Simulation summary

compound, case, functional, remark, result
non-crystalline SiO2 with 4.1 surface OH groups per square nanometer, "reaction [C4H9O3P]H* + Hf(MeCp)2Me(OMe) → [C4H9O3P]Hf(MeCp)2(OMe)* + CH4 (Hf(MeCp)2Me(OMe) = methoxo(methyl)bis(methylcyclopentadienyl)hafnium) at a full inhibitor layer of butylphosphonic acid (bound by BuPO3H2 + OH* → PC4H10O3* + H2O; 3.4 per nm²), surface cell area 1.45 nm², p = 10 Pa", transition-state theory on optB88-vdW//r2SCAN+rVV10, "not checked against measurements; a spectator ligand has slipped on or left its metal; from a constrained structure, not a true saddle; one patch of a glass that a learned potential made; the separated products may be too high; the slab has a lower form; the top may be a constrained point on the way into the layer; with estimated vibrations", "common logarithm of the net per-site reaction rate in s⁻¹ at 150 °C, competition from other reactions ignored -7.1; common logarithm of the net per-site reaction rate in s⁻¹ at 250 °C, competition from other reactions ignored -6.4; common logarithm of the net per-site reaction rate in s⁻¹ at 350 °C, competition from other reactions ignored -6.0"
bare W(110) surface, "reaction [C2H3O2]* + Ru(tmm)(CO)3 → [C2H3O2]Ru(tmm)(CO)2* + CO (Ru(tmm)(CO)3 = tricarbonyl(trimethylenemethane)ruthenium) at a full inhibitor layer of acetic acid (bound by AcOH → C2H3O2* + ½ H2; 7.4 per nm²), less one molecule per cell,, surface cell area 1.48 nm², p = 10 Pa", transition-state theory on rev-vdW-DF2//r2SCAN+rVV10, not checked against measurements; a lower path may exist; an unconfirmed saddle; with estimated vibrations, "common logarithm of the net per-site reaction rate in s⁻¹ at 150 °C, competition from other reactions ignored -27.0; common logarithm of the net per-site reaction rate in s⁻¹ at 250 °C, competition from other reactions ignored -22.5; common logarithm of the net per-site reaction rate in s⁻¹ at 350 °C, competition from other reactions ignored -19.4"
a-Si3N4 surface bearing 4.3 NH2 groups and 4.3 NH groups per nm², "reaction NH2* + Si(OH)(OtBu)3 → C12H27O4Si* + NH3 (Si(OH)(OtBu)3 = tris(tert-butoxy)(hydroxy)silane), surface cell area 1.16 nm², p = 10 Pa", transition-state theory on HSE06-D3(BJ)//r2SCAN+rVV10, r2SCAN+rVV10 missed its lab check on sticking probabilities; a lower path may exist; crowded by its periodic images; its edge-sharing tetrahedra may be unusually reactive; one patch of a glass that a learned potential made; the slab has a lower form; with estimated vibrations, "common logarithm of the net per-site reaction rate in s⁻¹ at 150 °C, competition from other reactions ignored -4.3; common logarithm of the net per-site reaction rate in s⁻¹ at 250 °C, competition from other reactions ignored -2.5; common logarithm of the net per-site reaction rate in s⁻¹ at 350 °C, competition from other reactions ignored -2.8; common logarithm of the net per-site reaction rate in s⁻¹ at 450 °C, competition from other reactions ignored -3.0"
non-crystalline Ta2O5 with 4.7 surface OH groups per square nanometer, "reaction C4H12NOSi* + H2 → C4H13NOSi + H* at a full inhibitor layer of bis(dimethylamino)dimethylsilane (bound by SiMe2(NMe2)2 + H* → SiC4H12N* + C2H7N; 3.1 per nm²), surface cell area 1.27 nm², p = 10 Pa", transition-state theory on optB88-vdW//r2SCAN+rVV10, r2SCAN+rVV10 missed its lab check on layers' densities and losses; an unconfirmed saddle; one patch of a glass that a learned potential made; the loss may only thin the layer; the slab has a lower form; with estimated vibrations, "common logarithm of the net per-site reaction rate in s⁻¹ at 150 °C, competition from other reactions ignored -20.8; common logarithm of the net per-site reaction rate in s⁻¹ at 250 °C, competition from other reactions ignored -15.1; common logarithm of the net per-site reaction rate in s⁻¹ at 350 °C, competition from other reactions ignored -11.2; common logarithm of the net per-site reaction rate in s⁻¹ at 450 °C, competition from other reactions ignored -8.7"
non-crystalline Al2O3 with 7.2 surface OH groups per square nanometer, "reaction benzotriazole → C6H4N3* + H* (by N-H scission), surface cell area 1.11 nm², p = 10 Pa", transition-state theory on rev-vdW-DF2//r2SCAN+rVV10, "this method missed its lab check on sticking probabilities; a higher saddle may lie on the way; includes a surface proton's move; one patch of a glass that a learned potential made; other bonds change too; the product can fall back, so it assumes a further step that takes 1 s; the slab has a lower form; with estimated vibrations", "common logarithm of the net per-site reaction rate in s⁻¹ at 150 °C, competition from other reactions ignored -7.5; common logarithm of the net per-site reaction rate in s⁻¹ at 250 °C, competition from other reactions ignored -7.7; common logarithm of the net per-site reaction rate in s⁻¹ at 350 °C, competition from other reactions ignored -8.9; common logarithm of the net per-site reaction rate in s⁻¹ at 450 °C, competition from other reactions ignored -9.7"
bare Ru(0001), "reaction HfCp(NMe2)3 → Hf(C5H5)(NMe2)2* + NMe2* (HfCp(NMe2)3 = (cyclopentadienyl)tris(dimethylamido)hafnium) at a full inhibitor layer of butanoic acid (bound by nPrCOOH → C4H7O2* + ½ H2; 6.3 per nm²), 1.57 nm² cell, gas at 10 Pa", transition-state theory on rev-vdW-DF2//r2SCAN+rVV10, "not checked against measurements; a surface atom is drawn up, over an unknown barrier; an inhibitor lifts off the surface, over an unknown barrier; from a constrained structure, not a true saddle; includes a rearrangement of the surface; its electronic state is in doubt; the final products' energy is unknown; the inhibitors move aside, over an unknown barrier; with estimated vibrations", "common logarithm of the net per-site reaction rate in s⁻¹ at 150 °C, competition from other reactions ignored -73.8; common logarithm of the net per-site reaction rate in s⁻¹ at 250 °C, competition from other reactions ignored -61.1; common logarithm of the net per-site reaction rate in s⁻¹ at 350 °C, competition from other reactions ignored -52.4"
bare Cu(111), "reaction C6H13S* → C6H13* + S* at a full inhibitor layer of hexanethiol (bound by HexSH → C6H13S* + ½ H2; 6.1 per nm²), 1.48 nm² cell", transition-state theory on optB88-vdW//r2SCAN+rVV10, "r2SCAN+rVV10 missed its lab check on layers' densities and losses; the product can fall back, so it assumes a further step that takes 1 s; the products may lie far above their lowest places", "common logarithm of the net per-site reaction rate in s⁻¹ at 150 °C, competition from other reactions ignored -15.0; common logarithm of the net per-site reaction rate in s⁻¹ at 250 °C, competition from other reactions ignored -12.2; common logarithm of the net per-site reaction rate in s⁻¹ at 350 °C, competition from other reactions ignored -10.2; common logarithm of the net per-site reaction rate in s⁻¹ at 450 °C, competition from other reactions ignored -8.8"
amorphous HfO2 with 6.7 OH per nm², "reaction [C5H9O2]* + HfCp(NMe2)3 → NMe2* + [C5H9O2]Hf(C5H5)(NMe2)2* (HfCp(NMe2)3 = (cyclopentadienyl)tris(dimethylamido)hafnium) at a full inhibitor layer of pivalic acid (bound by tBuCOOH + OH* → C5H9O2* + H2O; 3.3 per nm²), less one molecule per cell,, 1.19 nm² cell, gas at 10 Pa", transition-state theory on HSE06-D3(BJ)//r2SCAN+rVV10, "not checked against measurements; a product has no bond to the surface, and might desorb; an unconfirmed saddle; one patch of a glass that a learned potential made; with estimated vibrations", "common logarithm of the net per-site reaction rate in s⁻¹ at 150 °C, competition from other reactions ignored -17.5; common logarithm of the net per-site reaction rate in s⁻¹ at 250 °C, competition from other reactions ignored -15.3; common logarithm of the net per-site reaction rate in s⁻¹ at 350 °C, competition from other reactions ignored -13.7"
bare (100) face of TiN, "reaction MoCl5 → MoCl4* + Cl* at a full inhibitor layer of 1-hexyne (bound by BuCCH → C6H9* + ½ H2; 5.6 per nm²), surface cell area 1.78 nm², p = 10 Pa", transition-state theory on optB88-vdW//r2SCAN+rVV10, "not checked against measurements; from a constrained structure, not a true saddle; the adsorbed precursor is ionized, so this holds only at about one per cell; the inhibitors move aside, over an unknown barrier; the rate leaves out the wait in a deeper state, so may be far too fast; the top may be a constrained point on the way into the layer; with estimated vibrations", "common logarithm of the net per-site reaction rate in s⁻¹ at 250 °C, competition from other reactions ignored -1.5; common logarithm of the net per-site reaction rate in s⁻¹ at 400 °C, competition from other reactions ignored -1.3; common logarithm of the net per-site reaction rate in s⁻¹ at 550 °C, competition from other reactions ignored -1.2"
"Cu2O(100) model of the Cu native oxide, with 5.6 bridging OH sites per nm²", "reaction [C4H9S]* + MoCl5 → Cl* + [C4H9S]MoCl4 at a full inhibitor layer of butanethiol (bound by BuSH + OH* → C4H9S* + H2O; 5.6 per nm²), surface cell area 1.43 nm², p = 10 Pa", transition-state theory on r2SCAN+rVV10, "not checked against measurements; a higher saddle may lie on the way; a surface atom is drawn up, over an unknown barrier; from a constrained structure, not a true saddle; includes a rearrangement of the surface; other bonds change too; the adsorbed precursor is ionized, so this holds only at about one per cell; the top may be a constrained point on the way into the layer; with estimated vibrations", "common logarithm of the net per-site reaction rate in s⁻¹ at 250 °C, competition from other reactions ignored -14.0; common logarithm of the net per-site reaction rate in s⁻¹ at 400 °C, competition from other reactions ignored -10.9; common logarithm of the net per-site reaction rate in s⁻¹ at 550 °C, competition from other reactions ignored -8.8"
bare Mo(110) surface, "reaction GaMe3 → GaMe2* + Me* (GaMe3 = trimethylgallium) at a full inhibitor layer of aniline (bound by aniline → C6H6N* + ½ H2; 2.6 per nm²), surface cell area 1.54 nm², p = 10 Pa", transition-state theory on r2SCAN+rVV10, "not checked against measurements; an unconfirmed saddle; the inhibitors move aside, over an unknown barrier; the product can fall back, so it assumes a further step that takes 1 s; with estimated vibrations", "common logarithm of the net per-site reaction rate in s⁻¹ at 150 °C, competition from other reactions ignored -19.0; common logarithm of the net per-site reaction rate in s⁻¹ at 250 °C, competition from other reactions ignored -17.9; common logarithm of the net per-site reaction rate in s⁻¹ at 350 °C, competition from other reactions ignored -17.3"
a-MoO3 with 4.1 OH/nm² (Mo native oxide model), "reaction Ru(tmm)(CO)3 → Ru(tmm)(CO)2* + CO (Ru(tmm)(CO)3 = tricarbonyl(trimethylenemethane)ruthenium) at a full inhibitor layer of (dimethylamino)trimethylsilane (bound by SiMe3(NMe2) + H* → SiC3H9* + C2H7N; 2.7 per nm²), less one molecule per cell,, surface cell area 1.46 nm², p = 10 Pa", transition-state theory on r2SCAN+rVV10, "not checked against measurements; a structure isn't fully relaxed; from a constrained structure, not a true saddle; one patch of a glass that a learned potential made; with estimated vibrations", "common logarithm of the net per-site reaction rate in s⁻¹ at 150 °C, competition from other reactions ignored -13.2; common logarithm of the net per-site reaction rate in s⁻¹ at 250 °C, competition from other reactions ignored -10.8; common logarithm of the net per-site reaction rate in s⁻¹ at 350 °C, competition from other reactions ignored -9.0"
"hydroxylated monoclinic ZrO2(-111), with 4.5 bridging OH per nm², carrying the product of O-H* + RuO4 → O-RuO3(OH)*", "reaction RuO3(OH)* + H2 → (RuO3(OH)·H2)* (with its H-H bond parted), surface cell area 1.33 nm², p = 10 Pa", transition-state theory on rev-vdW-DF2//r2SCAN+rVV10, not checked against measurements, "common logarithm of the net per-site reaction rate in s⁻¹ at 150 °C, competition from other reactions ignored 1.5; common logarithm of the net per-site reaction rate in s⁻¹ at 250 °C, competition from other reactions ignored 1.8; common logarithm of the net per-site reaction rate in s⁻¹ at 350 °C, competition from other reactions ignored 1.9; common logarithm of the net per-site reaction rate in s⁻¹ at 450 °C, competition from other reactions ignored 2.1"
non-crystalline TiO2 with 4.1 surface OH groups per square nanometer, "reaction O-H* + Hf(NO3)4 → O-Hf(NO3)3* + HNO3, surface cell area 1.46 nm², p = 10 Pa", transition-state theory on rev-vdW-DF2//r2SCAN+rVV10, this method missed its lab check on sticking probabilities; one patch of a glass that a learned potential made, "common logarithm of the net per-site reaction rate in s⁻¹ at 150 °C, competition from other reactions ignored 3.4; common logarithm of the net per-site reaction rate in s⁻¹ at 250 °C, competition from other reactions ignored 3.1; common logarithm of the net per-site reaction rate in s⁻¹ at 350 °C, competition from other reactions ignored 2.4; common logarithm of the net per-site reaction rate in s⁻¹ at 450 °C, competition from other reactions ignored 1.7"